Task: estimate the transition-state theory on r2SCAN+rVV10 result for the reaction O-[C4H12NSi]* + HfCpCl3 → O-Hf(C5H5)Cl2* + [C4H12NSi]Cl (HfCpCl3 = trichloro(cyclopentadienyl)hafnium) at a full inhibitor layer of bis(dimethylamino)dimethylsilane (bound by SiMe2(NMe2)2 + H* → SiC4H12N* + C2H7N; 2.1 per nm²), less one molecule per cell, on amorphous SiO2 with 4.1 OH per nm² (1.45 nm² cell, gas at 10 Pa) (remark: not checked against measurements; one patch of a glass that a learned potential made; the reference layer relaxed to a lower form; the slab has a lower form; with estimated vibrations).
Answer: log10 of the net rate per site in s⁻¹, ignoring competing reactions (150 °C) -14.7, log10 of the net rate per site in s⁻¹, ignoring competing reactions (250 °C) -12.1 and log10 of the net rate per site in s⁻¹, ignoring competing reactions (350 °C) -10.4